Simulation summary

Be2SSe (space group P-4m2) | HSE06 hybrid DFT | computed minimum direct energy gap 3.666 eV